Q: What does HSE give for v_Si in hafnon (HfSiO₄) (charge +2, spin 2, about Cs symmetry, nucleus: O with 1 O at 1.32 Å and 2 Hf at 2.27 to 2.81 Å, 5.44 Å from the atom with the most spin) (remark: a lower, rearranged state exists; the state is in doubt)?
A: The net p spin on the atom (in its PAW sphere) is 0.401 electrons.

Q: What does HSE give for Pd on Ga's site in wurtzite GaN [P63mc] (charge +1, spin 1, about C3v symmetry, nucleus: N with 4 Ga at 1.93 to 1.95 Å, 4.92 Å from the atom with the most spin, mean of 6 alike)?
A: The net p spin on the atom (in its PAW sphere) is 0.015 electrons.

Q: What does HSE give for P_Si in zircon-type ZrSiO₄ (charge -2, spin 1/2, about C1 symmetry, nucleus: O with 1 P at 1.66 Å and 2 Zr at 2.10 to 2.22 Å, 1.66 Å from the atom with the most spin) (remark: this charge is never the stable one)?
A: The net p spin on the atom (in its PAW sphere) is 0.063 electrons.

Q: What does HSE give for Si on Ge's site next to a vacancy of Ge in rutile GeO2 [P42/mnm] (charge -2, spin 1, about C1 symmetry, nucleus: O with 3 Ge at 1.86 to 1.93 Å, 2.56 Å from the atom with the most spin)?
A: The net p spin on the atom (in its PAW sphere) is 0.020 electrons.

Task: estimate the HSE result for Ge_Si–Hf_Si in quartz (SiO₂) [P3₂21] (charge -1, spin 1/2, about C1 symmetry, nucleus: O with 1 Ge at 1.79 Å and 1 Hf at 1.92 Å, 1.79 Å from the atom with the most spin) (remark: a lower, rearranged state exists).
Answer: net p spin on the atom (in its PAW sphere) 0.019 electrons

Q: What does HSE give for Be_B–Hᵢ in c-BN (charge -1, spin 1/2, about C3v symmetry, nucleus: N with 3 B at 1.52 Å and 1 Be at 1.64 Å, 3.13 Å from the atom with the most spin) (remark: this charge is never the stable one)?
A: The net p spin on the atom (in its PAW sphere) is 0.007 electrons.

Q: What does HSE give for Mg_Al–Sc_Al in 2H-AlN (charge 0, spin 1/2, about Cs symmetry, nucleus: N with 4 Al at 1.89 Å, 2.9 Å from the atom with the most spin, mean of 2 alike)?
A: The net p spin on the atom (in its PAW sphere) is 0.041 electrons.

Q: What does HSE give for Ir_Hf in monoclinic HfO₂ (charge +2, spin 3/2, about C1 symmetry, nucleus: O with 1 Ir at 1.99 Å and 3 Hf at 2.21 to 2.40 Å, 1.99 Å from the atom with the most spin) (remark: the ground state is unsure)?
A: The net p spin on the atom (in its PAW sphere) is 0.098 electrons.

Q: What does HSE give for Al on Zr's site next to Ta on Zr's site in monoclinic ZrO2 [P21/c] (charge +1, spin 1/2, about C1 symmetry, nucleus: O with 1 Al at 2.07 Å and 2 Zr at 2.31 to 2.36 Å, with the most spin) (remark: a lower, rearranged state exists)?
A: The net p spin on the atom (in its PAW sphere) is 0.701 electrons.

Q: What does HSE give for Pd_Zn in wurtzite ZnO [P6₃mc] (charge +1, spin 3/2, about C3v symmetry, nucleus: O with 3 Zn at 2.01 Å and 1 Pd at 2.06 Å, 2.06 Å from the atom with the most spin)?
A: The net p spin on the atom (in its PAW sphere) is 0.239 electrons.

Q: What does HSE give for F on O's site next to Zr on Y's site in cubic Y2O3 [Ia-3] (charge +1, spin 1/2, on the Y site with 6 O at a mean 2.28 Å, about C1 symmetry, nucleus: O with 4 Y at 2.24 to 2.32 Å, 3.9 Å from the atom with the most spin)?
A: The net p spin on the atom (in its PAW sphere) is 0.008 electrons.

Task: estimate the HSE result for Al_Zr–Ti_Hf in HfZrO₄ [Pc] (polar orthorhombic phase, Hf and Zr in alternate (001) planes, charge -2, spin 1/2, about C1 symmetry, nucleus: O with 1 Ti at 2.02 Å and 2 Zr at 2.03 to 2.15 Å, 2.02 Å from the atom with the most spin).
Answer: net p spin on the atom (in its PAW sphere) -0.006 electrons